Calculated properties

With DFT-r2SCAN, we obtain for lead molybdenum fluoride (PbMoF$_{6}$) [R$\bar{3}$m] (using the BaMoF$_{6}$ cell parameters) (remark: doubtful: the run may have ended in a false, metastable or unconverged electronic or spin state) a theoretical electronic band gap of 0.00 eV.
Calculations on LiCuHgPbTe$_{4}$ [I$\bar{4}$] with DFT-HSE06 yield an E$_{form}$ of -0.37 eV/atom.
Calculations on Hf$_{2}$NiAu intermetallic [P4mm] with SevenNet-0 (machine-learned potential) yield a lowest q = 0 optical phonon frequency ν$_{opt}$ (minus sign if imaginary) of 69.60 1/cm.
With DFT-HSE06, we obtain for Ga$_{2}$Al$_{2}$N$_{3}$As [Cmm2] (using the Ga$_{2}$Al$_{2}$N$_{3}$P cell parameters) a theoretical electronic band gap of 0.31 eV.
Calculations on Sr$_{2}$Ni$_{2}$InSn$_{5}$ intermetallic [Amm2] with DFT-HSE06 yield an E$_{form}$ of -0.44 eV/atom.
With DFT-r2SCAN, we obtain for Cd4Al2AsPN8 [Pm] (remark: doubtful) an ε$_{s}$ of 10.7.
With DFT-PBEsol, we obtain for LiGaSSe [I2$_{1}$2$_{1}$2$_{1}$] (-2% biaxial strain parallel to (010)) (remark: without LO-TO splitting) a highest phonon wavenumber at q = 0 (without LO–TO splitting) of 389 1/cm.
Calculations on calcium copper oxide (CaCuO$_{2}$) [P4/mmm] (+2% biaxial strain parallel to (100)) with PET-OMAD-S (machine-learned potential) yield a volume of 11.8 Å³ per atom.
Calculations on CaCu$_{2}$GeS$_{4}$ [I222] with PBEsol+D3(BJ) (remark: doubtful: it includes the strain energy of another functional's geometry) yield an E$_{form}$ of -0.83 eV/atom.
Calculations on magnesium silver titanium sulfide (MgAg$_{2}$TiS$_{4}$) [I$\bar{4}$] with PBEsol+DMFT yield a largest local d moment surviving at long times in the paramagnet of 0.000 Bohr magnetons and a max. instantaneous d moment of 1.474 Bohr magnetons.
With DFT-r2SCAN, we obtain for Mn$_{3}$Ni intermetallic [Pm$\bar{3}$m] (remark: doubtful: a missing or small moment may come from starting with too little spin, or none) an E$_{form}$ of 0.38 eV/atom.
Calculations on Pd$_{5}$Ga intermetallic [P$\bar{6}$2m] with DFT-HSE06 (remark: doubtful) yield a D(E) averaged from about 0.2 eV below to about 0.2 eV above E$_{F}$ of 0.455 states/eV per atom.
Calculations on ScCu$_{5}$ intermetallic [F$\bar{4}$3m] with DFT-r2SCAN yield a D(E) averaged from about 0.2 eV below to about 0.2 eV above E$_{F}$ of 0.592 states/eV per atom and a product of resistivity and electron mean free path, averaged over directions of 12.31 10⁻¹⁶ Ω m².
Calculations on Hg$_{2}$ZnSTe$_{2}$ [Cm] with DFT-r2SCAN (remark: doubtful: the gap is so narrow that the bands may be crossed or inverted) yield a theoretical E$_{g}$ (direct) of 0.060 eV.
With DFT-r2SCAN, we obtain for pyrochlore Lu2V2O7 [Fd-3m] (at 9 GPa) a net magnetization of 0.18 μ_B/atom. Measurements on Lu2V2O7 (pyrochlore, Fd-3m) at ambient pressure find a saturation moment per atom of 0.169 μB (4.2 K).
With r2SCAN+rVV10, we obtain for ordered In$_{0.75}$Ga$_{0.25}$Te$_{0.5}$Se$_{0.25}$S$_{0.25}$ [Cm] a theoretical electronic band gap of 0.83 eV.
With AM05, we obtain for TiRh$_{2}$Al$_{3}$ intermetallic [P4/mmm] an E$_{form}$ of -0.85 eV/atom.
With r2SCAN-L, we obtain for calcium palladium phosphide (CaPd$_{2}$P$_{2}$) [P4/mmm] an E$_{form}$ of -0.80 eV/atom.
Calculations on CaCrMnP2 [I-4m2] (-3% biaxial strain in the (100) plane) with DFT-PBEsol (remark: without LO-TO splitting) yield a highest phonon wavenumber at q = 0 (without LO–TO splitting) of 442 1/cm.
With DFT-r2SCAN, we obtain for SrCa4CdSe6 [C2/m] (-1.2% biaxial strain in the (010) plane) an ε$_{s}$ of 15.3.
With HSE06+BSE, we obtain for calcium mercury fluoride (CaHg$_{3}$F$_{8}$) [Pm$\bar{3}$m] a binding energy of the first direct exciton of 0.793 eV and a 589 nm refractive index with excitonic contributions included of 1.787.
With DFT-r2SCAN, we obtain for MgZnC2N4 [R-3m] (1 + 1 superlattice) a volume of 10.7 Å³ per atom.
With DFT-r2SCAN, we obtain for B$_{5}$P$_{3}$AsSb [R3m] (remark: without LO-TO splitting) a highest phonon wavenumber at q = 0 (without LO–TO splitting) of 809 1/cm.
With PBEsol+D3(BJ), we obtain for SnSe$_{2}$O$_{6}$ [P2$_{1}$/c] an E$_{form}$ of -1.17 eV/atom.